{"formula": "α-cristobalite SiO2(101) with 4.9 single silanols per nm²", "case": "reaction O-SiHCl2* + NH2 → O-SiCl2* + NH3 (hydrogen abstraction by a radical; following O-H* + SiHCl3 → O-SiHCl2* + HCl; the grafted Si is bonded to one O of the surface), 1.63 nm² cell", "xc": "r2SCAN+rVV10", "remark": "no other adsorption site was searched", "change in zero-point energy upon adsorption, before any reaction [eV]": 0.01}
{"formula": "silicon dangling bond with two Si neighbors and one O neighbor, near the interface of a HfO2/SiO2 bilayer on Si(001)", "case": "0.6 Å into the Si from interface 1, the upper (001) face of Si against SiO2, total charge 0, reaction: Si• + HF → Si-F + H", "xc": "RPBE", "remark": "one path at one site in one model; the released atom ends up bonded, not free; not checked against measurements", "forward reaction barrier [eV]": 1.72, "activation energy for the reverse reaction, Ea,r [eV]": 1.43, "total-energy change from initial to final state [eV]": 0.30}
{"formula": "amorphous SiBCN with 8% H (modelled as Si28B24N54C8H10)", "case": "one HF molecule, at one cell's bottleneck, centred 2.05 Å from the nearest atom of the undisturbed glass, closest contact H to N 2.08 Å", "xc": "rev-vdW-DF2 on r2SCAN+rVV10 geometries", "remark": "not checked against measurements; the glass is a bond-switching model; for the intact gas, which may also react with the glass; the gas reacts beyond the saddle", "energy barrier for permeation from the gas phase to the highest saddle point on the most favourable path through the glass [eV]": 0.05, "diffusion activation energy ED (maximum along the most favourable pathway through the glass, measured from the most stable site) [eV]": 0.75}
{"formula": "gaseous Ni(CO)3(OH2)⁺", "case": "doublet, cation of: aquatricarbonylnickel", "xc": "ωB97X-D3(BJ)", "Ni Hirshfeld charge [e]": 0.18, "sum of the C and O Hirshfeld charges in each carbonyl ligand [e]": 0.18, "Hirshfeld charge on the aqua ligand [e]": 0.27, "Hirshfeld spin density on Ni": 0.93, "Hirshfeld spin population ρs of each carbonyl": 0.01, "Hirshfeld spin population on the aqua ligand": 0.03}
{"formula": "amorphous phase of InGaZnO4 (3 K/ps quench)", "case": "O atom (bonded to 1 In, 2 Ga and 1 Zn; 2.49 Å from the defect) at an O vacancy (charge +2; the missing O was bonded to 3 In and 1 Zn; nearest metals In at 2.2 Å, In at 2.3 Å, In at 2.6 Å, Zn at 2.7 Å and Ga at 3.1 Å)", "xc": "LAK on r2SCAN geometries", "remark": "such values missed their lab check; a learned potential made the glass", "nuclear quadrupole coupling constant C_Q of ¹⁷O [MHz]": -1.42}
{"formula": "GaN (P63mc) with Mg on 6.25% of the Ga sites (2.7×10²¹ cm⁻³)", "case": "periodic array of neutral dopants, at the undoped r2SCAN lattice, no spin-orbit coupling", "xc": "LAK on r2SCAN geometries", "remark": "the same calculation in HSE06 missed its lab check", "hole optical effective mass along c from the rigid bands of the pristine host at equal carrier density [m_e]": 1.44, "optical mass m*_opt normal to c (undoped host, rigid bands, same hole concentration) [m_e]": 1.46}
{"formula": "Sb-doped SiGe (F-43m, 7.3×10²⁰ cm⁻³, 3.12% of Si sites substituted)", "case": "long-range-ordered alloy, regularly spaced neutral dopants, constrained to the pristine r2SCAN cell, no SO coupling", "xc": "TASK on r2SCAN geometries", "remark": "the same calculation in HSE06 missed its lab check", "theoretical Δ(EC − EV) on doping for the host-like band edges [eV]": -0.032}
{"formula": "Ga1 N1", "sg": "No. 186", "case": "ordered alloy with Sc on 1 of 4 Ga sites, wurtzite phase, neutral Ga3ScN4 cell with P3m1 symmetry, Sc ordered in complete (0001) layers, under uniaxial tensile stress along [0001]", "xc": "DFT-PBEsol", "true tensile stress at 1% strain [GPa]": 2.55, "true tensile stress at 2.5% strain [GPa]": 6.51, "true tensile stress at 5% strain [GPa]": 13.1, "true tensile stress at 7.5% strain [GPa]": 19.3, "true tensile stress at 10% strain [GPa]": 24.5, "true tensile stress at 12.5% strain [GPa]": 28.2}
{"formula": "additional lithium atom in the amorphous Ta3N5 matrix", "case": "εF = Eg/2, referenced to the VBM", "xc": "PBEsol on r2SCAN geometries", "remark": "not checked against measurements; a learned potential made the glass", "thermodynamically stable charge state [e]": 1}
{"formula": "adsorbate-free β-Ga2O3(010)", "case": "reaction Ga* + WF6(g) → [1 W in Ga's place, with 3 F adsorbed]* + GaF3(g) at a top Ga atom (originally bonded to 3 O), cell area 1.37 nm²", "xc": "RPBE//r2SCAN+rVV10", "remark": "not checked against measurements; the surface is metastable, as it has a lower form", "calculated reaction energy of the conversion reaction [eV]": -2.63}
{"formula": "cleavage of the Si–N bond by aqueous OH⁻ in the Si(CH3)2(NH2)-NHSiH3 cluster model of SiCN", "case": "associative pathway, 3 additional explicit waters, etchant concentration 1 mol/L", "xc": "r2SCAN-D4/SMD//B3LYP-D4", "remark": "this method missed its lab check; ωB97M-V's Si-N barriers are far below those from measured etch rates", "Gibbs free energy barrier at 25 °C (largest rise from the reactants or any preceding minimum) [kJ/mol]": 74.4, "log10 of the reaction rate per bond in 1/s from the Eyring equation at 25 °C with 1 M etchant": -0.2}
{"formula": "the gas-phase dissociative electron attachment e⁻ + NiHI → NiH + I⁻", "xc": "ωB97M-V//ωB97X-D3(BJ)", "remark": "not checked against measurements", "thermochemical threshold at 0 K [eV]": -0.82}